Computed values

| Crystal | Space group | System | Functional | Remark | Result |
|---|---|---|---|---|---|
| CsS(011)/CaBr2(110) stack | - | - | r2SCAN+rVV10 with HSE06 band edges | - | ΔEv (CsS relative to CaBr2) 4.40 eV; ΔEc (CsS relative to CaBr2) 1.22 eV |
| CuAl2(101) on top of PrBr3(10-10) | - | - | r2SCAN+rVV10 with HSE06 band edges | this method failed a lab check: a barrier's change between two metals on one substrate; 4f levels left out | Schottky barrier height for electrons 0.836 eV; Schottky barrier height for holes 3.47 eV |
| aluminum fluoride oxide | #62 | (101) face | r2SCAN | - | ionization potential 9.4 eV |
| HfTe3(001) on top of GaTe(20-1) | - | - | r2SCAN+rVV10 with HSE06 band edges | this method failed a lab check: a barrier's change between two metals on one substrate | Schottky barrier height for electrons 1.45 eV; Schottky barrier height for holes 0.204 eV |
| CsPbF3(100)/Ca2ZnN2(001) stack | - | - | r2SCAN+rVV10 | - | ideal work of separation 1.18 J m⁻²; shortest nearest-neighbor distance across the interface 2.21 Å; interface dipole barrier 1.22 eV |
| In0.125Al0.5625Ga0.3125N/In0.125Ga0.875N on GaN(10−10) | - | - | HSE06+SOC | this method failed a lab check: barrier for holes | ΔEv (In0.125Al0.5625Ga0.3125N relative to In0.125Ga0.875N) -0.464 eV |
| ZnO(11-20)/BaCO3(101) stack, fit 2 | - | - | r2SCAN+rVV10 | - | ideal work of separation 0.714 J m⁻²; shortest nearest-neighbor distance across the interface 1.97 Å; interface dipole barrier 1.26 eV |
| MnF2(100)/Ca2SiO4(100) stack | - | - | r2SCAN+rVV10 with HSE06 band edges | - | ΔEv (MnF2 relative to Ca2SiO4) 0.767 eV; ΔEc (MnF2 relative to Ca2SiO4) -0.346 eV |
| Zr6N5 | C2/m | - | r2SCAN | - | net magnetization 0.0 μ_B/atom |
| P63/mmc Nb2AlC(0001) on P-4m2 AlInP2(112) [zincblende (110)] | - | - | r2SCAN+rVV10 | - | shortest nearest-neighbor distance across the interface 2.47 Å; interface dipole barrier 0.561 eV |
| YNbO4(22-1)/Sb2Te3(0001) stack, fit 2 | - | - | r2SCAN+rVV10 | - | ideal work of separation 0.368 J m⁻²; shortest nearest-neighbor distance across the interface 2.84 Å; interface dipole barrier 0.289 eV |
| Cu(100)/Ca4Sb2O(001) stack | - | - | r2SCAN+rVV10 | - | shortest nearest-neighbor distance across the interface 2.65 Å; interface dipole barrier 1.69 eV |